Simulation summary

[r2SCAN+rVV10] a-GeO2, one triplet O2 molecule, at one cell's lowest site, centred 3.15 Å from the nearest atom of the undisturbed glass, closest contact O to O 3.05 Å, at rest (remark: a learned potential made the glass; the search can miss sites where the gas takes an electron or reacts): highest harmonic vibrational wavenumber of the guest in the rigid glass = 1630 cm-1, guest harm. vib. freq. (2nd highest, glass fixed) = 90 cm-1, harmonic wavenumber ν̃ of the 3rd highest guest mode in a rigid glass matrix = 70 cm-1, 4th highest harmonic frequency of the guest (host atoms fixed) = 60 cm-1, 5th highest harmonic frequency of the guest (host atoms fixed) = 60 cm-1, 6th highest harmonic frequency of the guest (host atoms fixed) = 50 cm-1